Calculations on BaGe₆Pt₂Sr (space group Amm2) (-1% uniaxial strain along [001]) with r²SCAN (remark: without LO-TO splitting) yield a highest Γ-point phonon frequency of 232 1/cm.

Calculations on La₃OSn (space group Pm3̄m) (-0.8% biaxial strain in the (001) plane) with WC yield a DOS near E_F (about ±0.2 eV) of 1.004 states/eV per atom.

With EAM (force field), we obtain for Al₂Mo₃Ti₆W (space group I4mm) (remark: doubtful: it relaxed to a cell whose proportions differ from the given one's by over 8%) a volume of 17 A^3/atom.

Calculations on A15 Nb3Si (space group Pm-3n) (+1% biaxial strain in the (001) plane) with MS2 yield a DOS near E_F (about ±0.2 eV) of 1.322 states/eV per atom.

With rMS-RPBEl, we obtain for CuMn₃ (space group Pm3̄m) (on the lattice of Mn3Pt) a DOS near E_F (about ±0.2 eV) of 1.045 states/eV per atom, a mean Fermi velocity ⟨v_F⟩ of 2.811 10⁵ m/s, a spin polarization around the Fermi energy of -15.96 % and a maximum spin magnetic moment on a single atom of 2.567 μ_B.

Calculations on In6Si5 (space group R-3c) with r2SCAN+D3(BJ)-ATM yield an electron effective mass m* of 0.06 m0.

With HISS, we obtain for Lu2BiAsO8 (space group C2) (on the lattice of Lu2BiSbO8) a calculated E_g (direct) of 3.762 eV.

With PET-MAD-S 1.6 (machine-learned potential), we obtain for In₄NP₂Sb (space group P3m1) a volume of 25 A^3/atom.